DFT results

Q: What does DFT-PBEsol give for the band of the antisymmetric Si-C stretch of CH3 bonded to Si (mixed with the rock of CH3 bonded to Si; skeletal bend at Si bonded to two C, N and O; one mode per cell) at the reacting site after the step O-H* + SiMe3(NEt2) → O-SiMe2(NEt2)* + CH4 on α-cristobalite SiO2(101) with a single-silanol density of 4.9 nm⁻² (cell covering 1.6 square nanometres) (remark: not checked against measurements; the product may have lower forms; rough, from few k-points)?
A: The infrared intensity (per cell, summed over both in-plane directions) is 120 km/mol.